DFT results

When ZrNbV2Ge2 in P4mm is calculated with HSE, the density of states within about 0.2 eV of the Fermi energy is 0.283 states/eV per atom.

We ran r²SCAN on Sb2AsS2 in C2/m, no. 12 (biaxially strained by +3% in the (100) plane) and found that its calculated band gap E_g is 0.66 eV.

When Mg2AgAlTe4 in I-42m, no. 121 (biaxially strained by -1% in the (100) plane) is calculated with DSH, the calculated minimum vertical band gap is 2.968 eV.

When Mo2RuNiSi2 in R3m, no. 160 is calculated with r²SCAN, the density of states within about 0.4 eV of the Fermi energy is 0.618 states/eV per atom, the spin polarization ratio near the Fermi energy is 42.02 % and the largest atomic spin magnetic moment is 1.142 μ_B.

We ran MS-B86bl on Heusler MnFe2Si (biaxially strained by -1.5% in the (001) plane) and found that its calculated band gap E_g is 0.00 eV.

When Ta3RhCo4Ir4 in P2/m, no. 10 is calculated with GGA-PBEsol, the density of states within about 0.4 eV of the Fermi energy is 0.738 states/eV per atom.

We ran CAM-B3LYP on In2ScAlO6 in C2/m, no. 12 and found that its calculated band gap E_g is 6.39 eV.

When Zr3W3Ir2 in Pmm2 is calculated with r²SCAN, the density of states within about 0.2 eV of the Fermi energy is 0.637 states/eV per atom.

We ran HSE on Nb2MoSi2 in P4/mbm, no. 127 and found that its volume per atom is 15.1 Å3/atom.

We ran PBEsol+DMFT on Mn2Li5Ga in Pbam, no. 55 (remark: doubtful: the cells may differ in a second way, such as a distortion that only some of them made, so their differences needn't come from the stated change) and found that its largest screened d-shell local moment in the paramagnetic phase is 3.593 μ_B and its largest equal-time local magnetic moment of any d shell is 3.695 μ_B.

We ran r2SCAN+D3(BJ) on W3SnSe8 in P-6m2, no. 187 and found that its formation energy from the elements is -0.41 eV/atom.

When double perovskite LiLa2TaO6 is calculated with GGA-PBEsol, the volume per atom is 12.7 Å3/atom.